Computed values

ordered Cd<sub>0.75</sub>Zn<sub>0.25</sub>S in #215 by SevenNet-0 (machine-learned potential) → volume 24.6 Å³ per atom
HfTiNbN<sub>3</sub> in #107, under biaxial strain of +3% in the (110) plane by DFT-PBEsol → volume 11.0 Å³ per atom
zinc-blende Si<sub>0.5</sub>Ge<sub>0.5</sub> by DFT-PBEsol (remark: doubtful: it includes the strain energy of another functional's geometry) → relative total energy (Pm phase taken as zero) -9.11 meV/atom
B<sub>4</sub>AlSb<sub>5</sub> in #44 by optB88-vdW (remark: doubtful: it includes the strain energy of another functional's geometry) → formation enthalpy 0.35 eV atom⁻¹